## Sr2AlTaO6 (C2/m)
PBEsol results
calculated smallest direct gap: 3.587 eV

## beta-Si3N4 (P63/m), started as P63
PBEsol results
calculated smallest direct gap: 4.321 eV
experiment: Si3N4 (γ, spinel, Fd-3m): band gap = 5.05 eV (direct)